amorphous In-Ga oxide (In:Ga = 2:1), O atom (bonded to 1 In and 2 Ga; 3.62 Å from the defect) at interstitial H (charge -1; as a hydroxyl; nearest metals Ga at 2.4 Å, In at 2.4 Å, Ga at 2.4 Å, In at 2.7 Å and Ga at 2.7 Å) by r2SCAN (remark: such values missed their lab check; a learned potential made the glass; the structure isn't a minimum in HSE06; metals trap two of the electrons, and in HSE06 such forms are almost never as stable as charge +1) => quadrupole coupling C_Q of ¹⁷O 5.92 MHz, field-gradient asymmetry η 0.14
a-InGaZnO4 (low density, 4.75 g/cc), O atom (bonded to 1 In, 1 Ga and 1 Zn; 2.71 Å from the defect) at interstitial H (charge -1; as H on metal; nearest metals Ga at 1.6 Å, Ga at 2.0 Å, Ga at 2.8 Å, Zn at 3.3 Å and In at 3.4 Å) by LAK on r2SCAN geometries (remark: such values missed their lab check; a learned potential made the glass; usually not the lowest form at this charge) => quadrupole coupling C_Q of ¹⁷O 5.77 MHz
amorphous InGaZnO_x (In/Ga/Zn molar ratio 5/1/3), O atom (bonded to 4 In at 2.10 to 2.36 Å), melt-quench model no. 3, without defects by LAK on r2SCAN geometries (remark: such values missed their lab check; a learned potential made the glass) => quadrupole coupling C_Q of ¹⁷O 2.63 MHz
amorphous In-Ga oxide (In:Ga = 3:1), O atom (bonded to 4 In; 3.72 Å from the defect) at an O vacancy (charge +2; the missing O was bonded to 3 In and 1 Ga; nearest metals In at 2.2 Å, Ga at 2.3 Å, In at 2.3 Å, In at 2.8 Å and Ga at 3.1 Å) by HSE06 on r2SCAN geometries (remark: such values missed their lab check; a learned potential made the glass) => quadrupole coupling C_Q of ¹⁷O -2.06 MHz
amorphous InGaZnO_x (In/Ga/Zn molar ratio 1/3/6), O atom (bonded to 1 Ga and 3 Zn; 3.11 Å from the defect) at an O vacancy holding one H (charge -1; as H on metal; the missing O was bonded to 2 Ga and 2 Zn; nearest metals Ga at 1.3 Å, Zn at 1.8 Å, Zn at 2.0 Å, Zn at 3.1 Å and Ga at 3.6 Å) by r2SCAN (remark: such values missed their lab check; a learned potential made the glass; metals trap two of the electrons, and in HSE06 such forms are almost never as stable as charge +1; includes a lasting rearrangement of the glass) => quadrupole coupling C_Q of ¹⁷O 2.32 MHz, field-gradient asymmetry η 0.76
amorphous InGaZnO_x (In/Ga/Zn molar ratio 2/1/1), O atom (bonded to 1 In, 1 Ga and 1 Zn; 3.78 Å from the defect) at an O vacancy (charge +2; the missing O was bonded to 1 In, 2 Ga and 1 Zn; nearest metals Ga at 2.1 Å, Ga at 2.2 Å, In at 2.7 Å, Ga at 3.0 Å and Zn at 3.1 Å) by r2SCAN (remark: such values missed their lab check; a learned potential made the glass; includes a lasting rearrangement of the glass) => quadrupole coupling C_Q of ¹⁷O 4.69 MHz, field-gradient asymmetry η 0.51
amorphous oxide of In and Zn in the atomic ratio 1:3, O atom (bonded to 1 In and 3 Zn; 3.40 Å from the defect) at interstitial H (charge -1; as H on metal; nearest metals Zn at 1.6 Å, Zn at 1.8 Å, Zn at 1.8 Å, Zn at 2.5 Å and Zn at 3.3 Å) by HSE06 on r2SCAN geometries (remark: such values missed their lab check; a learned potential made the glass; usually not the lowest form at this charge) => quadrupole coupling C_Q of ¹⁷O 2.73 MHz
amorphous InGaZnO_x (In/Ga/Zn molar ratio 4/1/1), O atom (bonded to 4 In; 3.32 Å from the defect) at interstitial H (charge +1; as a hydroxyl; nearest metals Ga at 2.4 Å, In at 2.6 Å, In at 2.6 Å, In at 2.9 Å and Ga at 3.2 Å) by r2SCAN (remark: such values missed their lab check; a learned potential made the glass) => quadrupole coupling C_Q of ¹⁷O -2.32 MHz, field-gradient asymmetry η 0.38
amorphous oxide of In and Zn in the atomic ratio 1:1, O atom (bonded to 1 In and 3 Zn; 3.29 Å from the defect) at interstitial H (charge +1; as a hydroxyl; nearest metals Zn at 2.2 Å, Zn at 2.3 Å, In at 2.4 Å, Zn at 2.8 Å and In at 2.9 Å) by LAK on r2SCAN geometries (remark: such values missed their lab check; a learned potential made the glass) => quadrupole coupling C_Q of ¹⁷O -2.11 MHz
amorphous InGaZnO_x (In/Ga/Zn molar ratio 4/2/3), O atom (bonded to 2 In and 2 Ga; 3.00 Å from the defect) at an O vacancy (charge 0; the missing O was bonded to 3 In and 1 Zn; nearest metals In at 1.9 Å, In at 2.2 Å, Zn at 2.3 Å, In at 2.3 Å and Zn at 3.2 Å) by HSE06 on r2SCAN geometries (remark: such values missed their lab check; a learned potential made the glass; it may ionize in a larger cell) => quadrupole coupling C_Q of ¹⁷O 3.04 MHz
amorphous In-Ga-Zn oxide (In:Ga:Zn = 3:1:2), O atom (bonded to 4 In at 2.11 to 2.30 Å), defect-free, quenched sample 5 by r2SCAN (remark: such values missed their lab check; a learned potential made the glass) => quadrupole coupling C_Q of ¹⁷O -2.99 MHz, field-gradient asymmetry η 0.23
amorphous In-Ga-Zn oxide (In:Ga:Zn = 1:3:2), O atom (bonded to 3 Ga; 3.86 Å from the defect) at interstitial H (charge -1; as H on metal; nearest metals In at 1.8 Å, Zn at 2.2 Å, Zn at 2.9 Å, Zn at 2.9 Å and Ga at 3.1 Å) by LAK on r2SCAN geometries (remark: such values missed their lab check; a learned potential made the glass; usually not the lowest form at this charge; includes a lasting rearrangement of the glass) => quadrupole coupling C_Q of ¹⁷O 4.40 MHz